| Crystal | Symmetry | System | Theory | Remark | Result |
|---|---|---|---|---|---|
| PbSiAs2 | I-42d | - | GGA-PBEsol | - | heat of formation 0.06 eV atom⁻¹ |
| Sn3SiS4Se4 | P2/m | +1.5% biaxial strain in the (100) plane | HLE17 | - | electron effective mass 0.49 m₀ |
| stannite CZSiS | - | - | r²SCAN | - | reciprocal of the direction-averaged inverse hole effective mass 0.607 m₀ |
| TlH₂N | P2₁/m | +1.5% (001) biaxial strain, out-of-plane dimension fixed | r2SCAN+rVV10 | doubtful: a control may not isolate what it is meant to, or may not be quite as described | reciprocal of the direction-averaged inverse hole effective mass 0.811 m₀; E(ε) − E(0) 0.362 meV per atom; average in-plane stress (tensile positive) 0.631 GPa |